Relaxed structures from a DFT study of these cases:
- C on O's site with added H near the interface of amorphous HfO2 on amorphous In3GaZn2O8
- C on O's site near the interface of amorphous HfO2 on amorphous In3GaZn2O8

They can include metastable forms and reference structures, such as a clean host or a free molecule. Learned potentials proposed many of the starting structures, and made any amorphous part.

A periodic cell (CGa10Hf40In30O159Zn20, charge -1, net moment 1 μB), relaxed in r2SCAN:
260
Lattice="11 0 0 0 11 0 0 0 26.6804" pbc="T T T"
O 4.304 5.713 0.289
In 1.727 9.263 0.289
O 5.089 10.966 0.472
Ga 0.805 4.094 0.742
O 3.48 8.245 0.699
O 10.448 5.369 0.836
In 9.595 1.828 0.962
Zn 5.071 1.848 1.063
O 0.419 7.742 1.101
O 6.966 5.282 1.412
Zn 6.895 7.389 1.412
O 8.844 7.33 1.538
O 7.4 9.649 1.459
In 9.614 9.367 1.812
O 0.531 2.617 1.872
O 0.704 10.181 1.907
O 1.909 5.028 2.009
In 4.848 9.494 1.975
In 1.816 0.96 2.108
In 3.668 6.461 2.102
In 8.86 5.25 2.306
Zn 7.238 0.359 2.38
O 3.545 2.162 2.365
Ga 0.748 6.469 2.426
O 9.236 0.379 2.475
Zn 5.949 4.075 2.496
O 6.366 2.204 2.552
O 9.085 3.178 2.729
O 5.386 7.58 2.732
O 3.14 10.411 2.942
Zn 3.016 3.763 3.337
O 2.148 7.333 3.286
O 4.583 4.984 3.463
O 10.515 5.851 3.64
O 5.798 10.642 3.564
Zn 4.333 0.904 3.753
In 1.577 9.237 3.773
In 10.956 3.429 3.945
O 10.289 9.039 3.892
Zn 7.756 2.394 3.989
O 0.723 1.284 4.172
O 7.874 5.569 4.211
In 9.992 0.1 4.522
In 5.786 6.533 4.652
In 9.257 7.336 4.697
O 1.859 3.778 4.891
O 7.29 8.039 4.881
O 8.037 0.645 4.959
O 3.585 1.405 5.406
In 6.678 9.893 5.355
O 9.78 3.643 5.634
O 7.054 3.038 5.698
O 3.892 6.838 5.722
Ga 8.069 4.615 5.846
O 1.914 9.13 5.828
In 1.604 1.477 6.129
In 2.65 5.201 6.243
O 6.31 5.443 6.361
O 4.764 9.695 6.356
O 10.814 0.102 6.483
O 9.896 7.966 6.573
Ga 3.444 8.393 6.569
Ga 4.277 0.429 6.806
Zn 5.496 3.531 6.866
Zn 0.338 9.191 6.933
In 7.646 1.377 6.993
O 7.509 10.297 7.237
O 8.808 5.326 7.434
O 0.996 5.554 7.407
O 5.584 1.522 7.45
O 3.819 4.134 7.546
In 10.556 3.998 7.648
O 2.751 0.455 7.816
O 0.897 2.349 7.934
Ga 9.133 7.069 7.942
O 9.107 2.305 8.099
Zn 6.454 6.004 8.163
O 3.023 8.075 8.393
In 10.423 0.596 8.499
O 6.388 4.031 8.798
O 7.54 7.527 8.777
O 0.577 9.727 8.841
Zn 1.341 6.562 8.998
In 7.075 9.631 9.134
O 10.378 6.999 9.308
In 2.67 9.989 9.332
Zn 5.434 1.198 9.444
Zn 2.193 2.042 9.366
In 4.403 4.394 9.584
O 4.905 10.262 9.631
O 7.311 1.061 9.671
O 9.137 9.957 9.732
In 8.065 3.332 9.754
O 10.089 4.247 9.793
O 5.348 6.354 9.825
O 4.068 2.395 9.944
O 2.696 5.558 10.165
Ga 10.579 8.747 10.229
In 3.669 7.407 10.406
O 10.563 1.165 10.463
O 1.365 7.844 10.675
O 2.405 0.431 10.78
Ga 9.797 5.863 10.843
In 6.999 6.972 11.103
In 8.645 0.513 11.171
O 1.746 2.956 11.193
O 8.031 5.158 11.244
O 6.646 9.032 11.193
O 9.146 7.592 11.385
In 10.706 3.015 11.552
Ga 5.111 10.013 11.595
O 8.629 2.598 11.686
Zn 0.816 0.323 11.809
O 3.563 8.951 11.761
In 3.623 1.901 11.981
O 10.912 9.611 12.015
In 2.146 4.809 12.093
O 5.475 0.798 12.155
O 4.112 4.043 12.199
O 10.974 5.201 12.162
O 5.581 6.608 12.716
In 1.483 8.265 12.739
Zn 8.053 3.961 12.959
O 8.195 10.764 13.035
O 10.874 1.435 13.119
In 9.239 8.801 13.081
Ga 5.104 4.991 13.424
O 2.297 6.408 13.486
O 2.738 1.014 13.679
O 5.261 9.851 13.71
C 6.398 3.552 13.887
O 10.754 7.507 13.886
O 1.298 3.835 13.98
Zn 5.889 8.005 13.998
Hf 6.483 0.413 14.077
O 9.316 4.639 14.331
Hf 0.149 5.594 14.342
O 7.779 8.058 14.257
Zn 3.418 10.292 14.338
O 5.819 2.394 14.409
Zn 9.728 0.702 14.632
Hf 1.161 1.972 14.677
O 2.232 8.733 14.681
O 4.367 5.337 15.172
O 8.053 0.411 15.443
Hf 3.102 6.975 15.415
O 0.394 10.886 15.356
Zn 8.506 6.861 15.467
O 10.341 2.42 15.616
O 4.876 8.024 15.684
O 1.557 5.781 15.973
O 5.723 0.057 16.139
Hf 5.803 4.043 16.055
O 7.195 5.535 16.187
O 10.08 5.993 16.224
Hf 9.233 3.934 16.331
O 3.049 10.548 16.269
O 2.253 2.084 16.388
O 7.457 2.852 16.494
Hf 1.252 9.732 16.675
O 4.521 2.951 17.067
O 7.604 7.964 17.065
Hf 4.129 0.935 17.161
Hf 5.787 9.016 17.155
Hf 7.742 0.98 17.339
O 2.446 7.828 17.335
O 10.741 8.3 17.4
O 0.046 4.088 17.59
Hf 0.622 6.429 17.674
O 9.454 10.721 17.69
Hf 1.884 3.281 17.908
O 8.616 4.724 18.172
Hf 7.155 6.109 18.157
O 9.18 2.079 18.33
O 5.764 4.709 18.352
O 5.292 7.558 18.419
Hf 8.999 8.862 18.356
O 5.933 1.278 18.478
O 4.409 10.094 18.462
O 7.17 10.062 18.494
O 1.256 10.717 18.484
O 2.142 5.136 18.745
O 3.292 1.978 18.85
O 0.816 2.165 19.186
Hf 10.428 0.593 19.277
Hf 5.184 3.058 19.362
Hf 9.977 3.699 19.437
Hf 3.54 8.216 19.369
O 10.655 5.897 19.498
O 8.311 7.219 19.477
O 1.454 7.742 19.765
O 9.959 9.51 20.034
Hf 5.886 10.748 20.068
Hf 2.438 0.72 20.203
O 6.769 2.773 20.456
Hf 1.492 5.781 20.632
O 3.624 6.629 20.601
O 8.64 4.583 20.672
O 2.682 9.739 20.739
O 4.511 1.073 20.79
O 9.753 1.977 20.753
O 5.036 9.091 20.872
O 4.279 3.815 21.041
O 0.587 0.213 21.057
O 0.396 4.037 21.066
Hf 9.271 6.39 21.13
Hf 0.666 9.089 21.219
O 7.341 10.75 21.377
O 2.256 2.001 21.767
O 0.074 7.011 21.886
Hf 0.234 2.196 22.142
Hf 7.509 3.596 22.054
O 8.028 7.66 22.082
Hf 4.357 5.563 22.212
O 6.377 5.288 22.316
O 2.24 5.683 22.507
Hf 4.147 2.202 22.639
Hf 3.885 9.168 22.606
Hf 8.214 9.579 22.653
O 1.95 8.597 22.825
O 10.221 9.412 22.811
O 8.793 5.345 23.048
O 4.134 0.074 23.112
O 6.199 2.406 23.208
O 4.808 7.409 23.239
O 8.952 2.634 23.278
O 4.026 4.089 23.573
O 0.575 0.712 23.744
O 0.455 3.305 23.834
Hf 7.228 6.643 23.798
Hf 1.327 6.899 23.83
O 7.259 8.705 24.227
O 8.625 10.957 24.222
O 3.239 1.908 24.566
Hf 9.724 4.227 24.564
Hf 7.525 1.717 24.666
Hf 10.495 10.261 24.724
O 3.766 9.212 24.833
O 6.123 0.222 24.876
O 10.906 5.936 24.872
O 5.735 5.794 24.961
O 2.797 6.311 25
O 0.581 8.515 25.24
Hf 4.111 0.146 25.256
Hf 1.168 1.895 25.302
O 8 3.548 25.44
O 8.391 6.303 25.443
Hf 3.842 4.28 25.563
Hf 4.467 7.383 25.601
Hf 7.246 9.921 26.083
O 10.838 0.556 26.224
O 10.56 3.096 26.166
O 9.261 9.163 26.195
O 5.28 3.119 26.313
O 2.131 3.551 26.263
Zn 6.71 4.684 26.297
Hf 10.012 7.13 26.347
O 2.377 0.318 26.459
O 6.066 8.254 26.502
O 7.919 0.981 26.597

A periodic cell (CGa10Hf40In30O159Zn20), relaxed in r2SCAN:
260
Lattice="11 0 0 0 11 0 0 0 26.6804" pbc="T T T"
O 4.37 5.729 0.343
In 1.737 9.247 0.274
O 5.087 10.986 0.513
Ga 0.836 4.08 0.743
O 3.478 8.247 0.744
O 10.508 5.388 0.91
In 9.62 1.83 0.952
Zn 5.091 1.855 1.077
O 0.412 7.776 1.127
O 7.007 5.288 1.431
Zn 6.912 7.384 1.441
O 7.434 9.652 1.491
O 8.859 7.333 1.588
In 9.63 9.383 1.798
O 0.587 2.611 1.91
O 0.717 10.194 1.915
In 1.874 0.943 2.009
O 1.948 5.04 1.982
In 4.868 9.489 1.964
In 3.67 6.489 2.122
Zn 7.24 0.404 2.31
In 8.887 5.251 2.335
O 3.576 2.147 2.392
Ga 0.745 6.449 2.403
O 9.255 0.398 2.475
O 6.419 2.257 2.526
Zn 5.933 4.106 2.467
O 9.142 3.186 2.747
O 5.393 7.593 2.768
O 3.139 10.399 2.945
Zn 3.036 3.776 3.282
O 2.126 7.315 3.307
O 4.604 5.001 3.482
O 5.795 10.689 3.537
O 10.521 5.899 3.655
In 1.565 9.228 3.73
Zn 4.276 0.864 3.8
O 10.292 9.074 3.887
Zn 7.765 2.436 3.968
In 0.004 3.391 3.954
O 0.704 1.271 4.231
O 7.897 5.604 4.23
In 9.966 0.111 4.512
In 5.801 6.566 4.665
In 9.263 7.359 4.657
O 1.872 3.904 4.789
O 7.312 8.085 4.823
O 8.022 0.678 4.914
In 6.652 9.916 5.306
O 3.526 1.36 5.445
O 9.819 3.7 5.61
O 7.074 3.088 5.675
O 3.886 6.911 5.683
O 1.884 9.213 5.787
Ga 8.095 4.653 5.861
In 1.567 1.226 6.188
In 2.656 5.263 6.166
O 4.762 9.707 6.326
O 6.344 5.514 6.375
O 10.723 0.027 6.496
O 9.911 7.937 6.529
Ga 3.405 8.445 6.567
Zn 5.503 3.584 6.844
Ga 4.27 0.419 6.859
In 7.619 1.384 6.938
Zn 0.341 9.149 6.971
O 7.49 10.319 7.166
O 5.57 1.564 7.395
O 1.053 5.606 7.387
O 3.825 4.221 7.476
O 8.835 5.316 7.459
In 10.655 4.029 7.591
O 2.735 0.325 7.836
O 0.89 2.305 7.867
Ga 9.117 7.094 7.92
O 9.142 2.294 7.96
Zn 6.428 6.061 8.207
O 2.962 8.084 8.35
In 10.348 0.543 8.526
O 6.335 4.032 8.731
O 7.524 7.619 8.686
Zn 1.47 6.731 8.93
O 0.563 9.731 8.856
In 7.033 9.697 9.083
O 10.44 7.062 9.223
Zn 2.129 2.013 9.326
Zn 5.437 1.325 9.431
In 8.123 3.362 9.488
In 4.343 4.456 9.529
In 2.695 9.893 9.468
O 7.316 1.085 9.58
O 4.951 10.387 9.599
O 10.162 4.257 9.71
O 9.095 10.007 9.684
O 5.336 6.406 9.841
O 3.995 2.454 9.866
O 2.665 5.625 10.18
Ga 10.538 8.801 10.254
O 10.441 1.197 10.459
O 2.298 0.506 10.69
O 8.013 5.378 10.7
Ga 9.841 5.94 10.674
O 1.363 7.907 10.743
In 3.729 7.303 10.837
O 1.627 2.997 11.13
In 8.541 0.548 11.201
In 6.976 7.123 11.194
O 6.654 9.161 11.185
O 9.201 7.665 11.311
O 8.473 2.737 11.508
In 10.587 3.04 11.519
O 3.53 9.186 11.609
Ga 5.142 10.182 11.613
Zn 0.765 0.389 11.826
In 3.507 1.927 11.915
O 10.832 9.688 12.028
O 3.966 4.033 12.13
In 2.011 4.812 12.054
O 5.43 0.979 12.164
Zn 7.645 4.297 12.212
O 10.76 5.218 12.178
O 5.086 6.781 12.543
In 1.339 8.385 12.796
O 10.766 1.537 13.073
In 9.087 8.761 13.106
O 8.226 10.74 13.074
Ga 4.956 5.043 13.279
O 2.168 6.47 13.422
O 2.503 0.948 13.514
O 7.51 7.457 13.621
O 5.231 10.019 13.682
C 6.664 4.203 13.768
O 1.196 3.901 13.949
O 10.64 7.6 13.929
Zn 5.733 8.149 13.918
O 6.813 2.798 14.104
Hf 6.309 0.769 14.246
Hf 0.141 5.686 14.288
Zn 3.383 10.394 14.338
Zn 9.649 0.671 14.505
Hf 1.101 2.008 14.661
Zn 7.648 5.813 14.68
O 2.232 8.771 14.684
O 4.157 5.258 15.012
O 4.815 1.877 15.209
O 9.463 5.168 15.192
O 0.371 10.914 15.331
O 7.995 0.539 15.423
Hf 3.076 6.968 15.383
O 10.299 2.382 15.537
O 4.829 8.008 15.64
Hf 5.671 3.797 15.793
O 1.291 6.041 15.964
O 2.273 2.269 16.289
O 3.042 10.647 16.295
O 5.849 10.856 16.274
O 6.669 5.47 16.413
Hf 9.195 3.667 16.556
Hf 1.262 9.767 16.628
O 7.307 2.822 16.669
Hf 4.217 1.104 16.982
O 7.564 7.989 17.044
Hf 5.779 8.956 17.171
Hf 7.676 0.877 17.356
O 4.454 3.433 17.394
O 2.529 7.816 17.358
O 10.749 8.218 17.366
O 0.119 4.154 17.569
O 9.425 10.706 17.675
Hf 2.017 3.326 17.921
Hf 0.845 6.567 17.902
O 8.715 4.838 18.136
O 9.249 2.135 18.226
Hf 7.061 6.081 18.268
Hf 8.972 8.804 18.303
O 5.858 1.286 18.418
O 1.218 10.706 18.45
O 5.281 7.456 18.459
O 4.436 9.976 18.535
O 7.18 10.052 18.573
O 3.292 1.88 18.751
O 2.208 5.176 18.827
Hf 10.447 0.589 19.223
O 0.849 2.192 19.157
O 5.993 4.838 19.29
Hf 10.083 3.731 19.45
Hf 3.625 8.198 19.413
Hf 5.198 3.062 19.451
O 8.34 7.229 19.497
O 10.704 5.892 19.57
O 1.479 7.703 19.729
O 10.001 9.482 19.982
Hf 5.865 10.755 20.066
Hf 2.449 0.694 20.156
O 6.779 2.467 20.528
O 9.777 1.984 20.706
O 8.681 4.533 20.689
Hf 1.528 5.763 20.749
O 3.6 6.636 20.74
O 4.46 1.054 20.793
O 2.658 9.721 20.756
O 5.039 9.07 20.923
O 0.574 0.204 21.026
O 0.456 4.006 21.097
Hf 9.274 6.372 21.133
O 4.242 3.73 21.151
Hf 0.648 9.09 21.209
O 7.289 10.687 21.434
O 2.249 1.942 21.772
O 0.096 6.994 21.911
Hf 7.504 3.489 21.991
Hf 0.246 2.142 22.117
O 8.016 7.627 22.11
Hf 4.405 5.511 22.253
O 6.413 5.208 22.385
O 2.258 5.63 22.619
Hf 3.875 9.136 22.615
Hf 4.13 2.162 22.663
Hf 8.18 9.54 22.687
O 1.936 8.576 22.845
O 10.202 9.414 22.807
O 4.164 0.031 23.14
O 8.857 5.359 23.075
O 6.189 2.374 23.258
O 8.922 2.602 23.274
O 4.796 7.384 23.306
O 4.044 4.061 23.648
O 0.581 0.675 23.743
O 0.437 3.256 23.839
Hf 7.265 6.588 23.813
Hf 1.349 6.889 23.876
O 7.263 8.65 24.29
O 8.607 10.924 24.272
Hf 9.727 4.211 24.549
O 3.209 1.843 24.576
Hf 7.516 1.709 24.678
Hf 10.494 10.249 24.712
O 6.126 0.194 24.921
O 10.926 5.911 24.921
O 3.727 9.197 24.886
O 5.759 5.793 25.002
O 2.796 6.318 25.106
Hf 4.12 0.122 25.272
Hf 1.172 1.893 25.282
O 0.576 8.507 25.26
O 8.042 3.514 25.481
O 8.406 6.259 25.497
Hf 3.865 4.308 25.616
Hf 4.494 7.382 25.608
Hf 7.269 9.904 26.1
O 10.843 0.56 26.221
O 10.593 3.12 26.206
O 9.28 9.149 26.229
O 2.168 3.51 26.287
Zn 6.759 4.683 26.308
O 5.303 3.133 26.352
Hf 10.024 7.114 26.368
O 2.387 0.309 26.523
O 7.917 0.971 26.648
O 6.04 8.291 26.588

A periodic cell (CGa10Hf40In30O159Zn20), relaxed in r2SCAN:
260
Lattice="11 0 0 0 11 0 0 0 26.6804" pbc="T T T"
O 4.369 5.697 0.343
In 1.744 9.228 0.288
O 5.099 10.95 0.494
Ga 0.831 4.061 0.736
O 3.49 8.222 0.737
In 9.617 1.809 0.942
O 10.5 5.362 0.887
Zn 5.095 1.822 1.073
O 0.427 7.739 1.114
O 7.004 5.256 1.42
Zn 6.915 7.354 1.428
O 7.438 9.644 1.484
O 8.862 7.316 1.556
In 9.64 9.364 1.801
O 0.57 2.588 1.882
O 0.728 10.164 1.921
In 1.859 0.929 2.045
O 1.942 5.011 1.993
In 4.873 9.473 1.973
In 3.676 6.462 2.123
In 8.889 5.245 2.325
Zn 7.258 0.364 2.371
O 3.573 2.134 2.384
Ga 0.758 6.436 2.41
O 9.268 0.38 2.468
O 6.414 2.224 2.518
Zn 5.934 4.082 2.483
O 9.141 3.18 2.736
O 5.407 7.572 2.756
O 3.151 10.383 2.954
Zn 3.036 3.749 3.312
O 2.143 7.296 3.318
O 4.598 4.985 3.492
O 5.801 10.654 3.561
O 10.53 5.876 3.653
Zn 4.299 0.86 3.787
In 1.592 9.21 3.775
Zn 7.774 2.427 3.944
In 10.993 3.405 3.944
O 10.31 9.058 3.89
O 0.731 1.289 4.211
O 7.904 5.614 4.214
In 10.005 0.106 4.514
In 5.804 6.57 4.656
In 9.277 7.359 4.677
O 1.87 3.851 4.841
O 8.046 0.669 4.898
O 7.315 8.072 4.883
In 6.671 9.913 5.347
O 3.564 1.386 5.434
O 7.088 3.094 5.646
O 9.832 3.728 5.631
O 3.917 6.915 5.739
Ga 8.109 4.663 5.842
O 1.919 9.174 5.84
In 1.595 1.385 6.176
In 2.651 5.279 6.162
O 6.341 5.488 6.348
O 4.789 9.721 6.405
O 10.779 0.101 6.506
O 9.912 8.003 6.544
Ga 3.442 8.443 6.634
Zn 5.508 3.586 6.808
Ga 4.286 0.452 6.853
In 7.663 1.421 6.897
Zn 0.354 9.214 6.976
O 7.543 10.361 7.193
O 5.607 1.579 7.407
O 1.071 5.652 7.417
O 3.807 4.178 7.451
O 8.82 5.376 7.451
In 10.655 4.084 7.606
O 2.76 0.436 7.856
O 0.907 2.373 7.918
Ga 9.114 7.151 7.918
O 9.143 2.33 7.99
Zn 6.467 6.08 8.141
In 10.394 0.613 8.537
O 3.013 8.12 8.456
O 6.348 4.055 8.715
O 7.519 7.674 8.726
O 0.585 9.783 8.881
Zn 1.449 6.756 8.969
In 7.06 9.814 9.113
O 10.409 7.111 9.243
Zn 5.451 1.403 9.412
Zn 2.18 2.085 9.361
In 8.121 3.385 9.515
In 4.355 4.505 9.461
In 2.701 10 9.452
O 4.945 10.465 9.649
O 7.316 1.117 9.664
O 10.18 4.303 9.729
O 5.339 6.445 9.751
O 9.118 10.059 9.75
O 4.043 2.529 9.954
O 2.704 5.649 10.221
Ga 10.552 8.842 10.267
O 10.481 1.248 10.487
O 2.344 0.572 10.748
O 8.019 5.394 10.699
Ga 9.856 5.979 10.697
In 3.752 7.383 10.711
O 1.288 7.891 10.767
In 6.999 7.192 10.977
O 1.699 3.071 11.197
O 6.653 9.219 11.224
In 8.584 0.607 11.254
O 9.158 7.687 11.354
In 10.646 3.098 11.516
O 8.514 2.785 11.556
O 3.505 9.196 11.622
Ga 5.114 10.223 11.602
Zn 0.796 0.437 11.856
In 3.558 2.007 11.992
In 2.101 4.88 12.126
O 10.832 9.743 12.063
O 10.748 5.248 12.212
O 5.455 0.998 12.293
O 4.071 4.089 12.319
Zn 7.767 4.375 12.256
O 5.237 6.789 12.502
In 1.354 8.4 12.793
O 10.778 1.582 13.098
In 9.114 8.846 13.106
O 8.177 10.855 13.165
Ga 5.01 5.179 13.434
O 2.222 6.542 13.456
O 2.511 1.036 13.574
O 5.134 9.972 13.697
C 6.802 4.368 13.827
O 10.659 7.632 13.926
Zn 5.7 8.131 13.881
O 1.219 3.981 13.969
O 7.574 7.843 13.997
Hf 6.298 0.551 14.265
Hf 0.078 5.717 14.315
Zn 3.3 10.432 14.343
Zn 9.632 0.79 14.557
Hf 1.071 2.114 14.686
O 7.327 3.573 14.736
O 2.164 8.842 14.738
O 4.127 5.322 15.119
O 5.092 2 15.155
O 9.392 5.37 15.283
O 0.32 0.027 15.417
Zn 7.928 6.68 15.425
Hf 3.026 7.041 15.428
O 7.954 0.862 15.477
O 10.262 2.589 15.505
O 4.822 8.009 15.647
Hf 5.578 3.941 15.939
O 1.257 6.094 15.952
O 2.348 2.343 16.248
O 5.83 10.788 16.209
O 3.022 10.712 16.313
Hf 8.903 3.698 16.443
O 6.698 5.514 16.471
Hf 1.222 9.799 16.636
Hf 4.22 1.163 16.906
O 7.073 2.867 17.05
O 7.619 7.936 17.016
Hf 5.762 8.916 17.195
Hf 7.623 0.925 17.438
O 2.525 7.812 17.383
O 10.741 8.225 17.373
O 4.383 3.464 17.464
O 0.205 4.261 17.585
O 9.376 10.713 17.702
Hf 2.036 3.355 17.927
Hf 0.818 6.512 17.908
O 9.252 2.169 18.139
O 8.741 4.868 18.061
Hf 8.995 8.804 18.346
O 5.751 1.161 18.414
Hf 7.042 6.048 18.407
O 5.304 7.382 18.46
O 4.437 9.854 18.521
O 1.201 10.701 18.455
O 7.15 9.991 18.554
O 3.272 1.804 18.696
O 2.247 5.201 18.843
O 0.837 2.204 19.111
Hf 10.444 0.613 19.208
Hf 10.09 3.75 19.361
O 5.987 4.778 19.36
Hf 3.597 8.137 19.415
Hf 5.207 2.973 19.474
O 8.317 7.226 19.529
O 10.685 5.902 19.575
O 1.472 7.682 19.747
O 10.005 9.466 19.988
Hf 2.441 0.674 20.148
Hf 5.832 10.672 20.072
O 6.824 2.386 20.469
O 8.649 4.528 20.608
O 9.766 1.992 20.652
O 2.656 9.706 20.738
O 4.459 1.026 20.773
Hf 1.527 5.749 20.766
O 3.607 6.594 20.751
O 5.025 9.006 20.925
O 0.559 0.202 21.008
O 4.261 3.675 21.149
O 0.437 4.002 21.064
Hf 9.287 6.331 21.163
Hf 0.653 9.077 21.216
O 7.285 10.624 21.403
O 2.24 1.932 21.752
Hf 7.532 3.444 21.943
O 0.106 6.969 21.925
Hf 0.227 2.137 22.1
O 8.025 7.591 22.115
Hf 4.421 5.469 22.259
O 6.428 5.16 22.377
O 2.265 5.598 22.622
Hf 3.88 9.094 22.631
Hf 4.127 2.126 22.667
Hf 8.183 9.508 22.684
O 1.944 8.552 22.837
O 10.208 9.384 22.796
O 8.871 5.313 23.033
O 4.159 10.998 23.124
O 6.2 2.333 23.196
O 8.944 2.57 23.226
O 4.813 7.339 23.299
O 4.053 4.024 23.646
O 0.57 0.661 23.724
O 0.444 3.242 23.816
Hf 7.264 6.554 23.812
Hf 1.359 6.865 23.886
O 8.615 10.9 24.242
O 7.261 8.623 24.279
Hf 9.735 4.191 24.54
Hf 7.521 1.675 24.643
O 3.208 1.811 24.565
Hf 10.499 10.224 24.709
O 6.126 0.174 24.898
O 10.935 5.884 24.909
O 3.75 9.161 24.869
O 5.765 5.758 25.003
O 2.808 6.29 25.101
Hf 4.119 0.091 25.27
Hf 1.17 1.865 25.272
O 0.585 8.483 25.253
O 8.024 3.495 25.418
O 8.428 6.222 25.46
Hf 3.864 4.28 25.616
Hf 4.508 7.35 25.619
Hf 7.269 9.893 26.1
O 10.849 0.531 26.208
O 10.582 3.091 26.177
O 9.279 9.128 26.211
O 5.296 3.094 26.335
O 2.157 3.494 26.268
Zn 6.752 4.626 26.31
Hf 10.03 7.096 26.36
O 2.391 0.281 26.507
O 7.931 0.956 26.602
O 6.059 8.26 26.573
